Computed values

Within PBEsol, Na2ThAs2 (space group No. 164) is found to have a shear modulus (Hill average) of 27.76 GPa, a Young's modulus (Hill average) of 69.02 GPa, an elastic constant C11 of 95.72 GPa, an elastic constant C12 of 29.06 GPa and an elastic constant C13 of 27.56 GPa.
Within MACE-MPA-0 (machine-learned potential), ZnAl2O4 spinel (space group Fd-3m) is found to have a formation energy of -2.78 eV per atom. In the lab, ZnAl2O4 (Fd-3m) shows a formation enthalpy of -2067 kJ/mol (cubic).
Within r2SCAN, Ag2ZnGeS4 (space group No. 121) is found to have a hole mass (harmonic mean over directions) of 0.399 m_e and a highest zone-centre vibration of the computed cell of 374.6 cm⁻¹.
Ag3Al5 (space group No. 35) was studied in PBEsol, where its density of states within about 0.2 eV of the Fermi level equals 0.358 states/eV per atom.